According to DFT (PBEsol), substitutional Au on the W site at the 1/2⟨111⟩ screw dislocation in W in Im-3m, No. 229 (slip vector 1/2⟨111⟩, line sense along ⟨111⟩, one defect per 8.2 Å of dislocation length) has a shortest bond length of Au at the dislocation core of 2.70 Å, a q_Löwdin(Au) at the dislocation core of 0.65 e, a distance from the dislocation core center to the most stable site of 1.5 Å and an excess Voronoi volume of its most stable site in the clean dislocation core of 3.4 %.